{"compound": "AlB5N3P3", "space_group": "Amm2", "method": "r²SCAN+rVV10", "average volume per atom [Å3/atom]": 13.0}
{"compound": "AuCl", "system": "sheet", "method": "revPBE+D3(BJ)", "directionally averaged hole effective mass (harmonic mean) [mₑ]": 0.444, "in-plane ⟨Y2D⟩ [N/m]": 5.96}
{"compound": "Pb2ZnSe3", "space_group": "I4/mmm", "method": "rev-vdW-DF2", "calculated VBM–CBM gap [eV]": 0.00}
{"compound": "WCd3S6", "space_group": "Fm-3m", "method": "PW91", "calculated VBM–CBM gap [eV]": 0.00}